Task: estimate the DFT (r2SCAN) result for the Ca₉Ge₃O₂(011̄2) surface [P3̄m1].
Answer: ionisation energy 2.1 eV